NbOIBr2 (C2) by HSE06+D3(BJ) → formation energy -1.5 eV per atom
B2Si3GeP2 (C2) by MS-PBEl → formation energy -0.1 eV per atom
WReSSe3 (Pmn2_1) by HSE06 (remark: doubtful: it includes the strain energy of another functional's geometry) → formation energy -0.4 eV per atom
Ca4Co (Pm-3m) by HSE06 → formation energy 0.3 eV per atom
potassium zinc selenide K2ZnSe2 (Ibam) by MACE-MPA-0+D3(BJ) (machine-learned potential) → formation energy -1.1 eV per atom
intermetallic Nb3Mo (Fm-3m) by HSE06 → formation energy -0.1 eV per atom
scandium rhodium germanide ScRhGe (P-62m) by HSE06 (remark: doubtful: it includes the strain energy of another functional's geometry) → formation energy -1.2 eV per atom
vanadium gallium carbide V2GaC (R-3m) by BLYP (remark: doubtful: it includes the strain energy of another functional's geometry) → formation energy -0.4 eV per atom
Ag2CdTiS2Te2 (Fmm2) by rev-vdW-DF2 → formation energy -0.5 eV per atom
Cd3HgS2Te2 (R3m) by PET-OMAD-S (machine-learned potential) → formation energy -0.4 eV per atom
yttrium titanium aluminum carbide Y2TiAlC (P4/mmm) by PBEsol → formation energy -0.4 eV per atom
intermetallic Nb5Cu (P4/mmm) by HSE06 (remark: doubtful: it includes the strain energy of another functional's geometry) → formation energy 0.1 eV per atom